Computed values

| Formula | Symmetry | Functional | Mixing energy relative to Cd5HgSeTe5 and Cd5HgSTe5 in the Cm structure [meV/atom] |
|---|---|---|---|
| Cd10Hg2SeSTe10 | P1, No. 1 | DFT (PBEsol) | -0.203 |